compound, symmetry, theory, result
Er2TeSe2, No. 71, r²SCAN+rVV10, formation energy -1.98 eV per atom
SbTe, No. 164, rev-vdW-DF2, crystallographic density Dx 6.38 g/cc; energy relative to competing phases 1 meV/atom; total density of states (TDOS) at EF 0.02 per eV per atom
Ti2Mo2C3(201) slab, No. 12, r2SCAN meta-GGA, surface energy σ 2.45 J m-2
ordered CdSnSb1.5As0.5(110) slab, No. 5, RPBE, Ead of H using RPBE 0.30 eV; energy of adsorption of OH (GGA-RPBE) 0.18 eV; RPBE adsorption energy difference ΔE_H − ΔE_OH 0.12 eV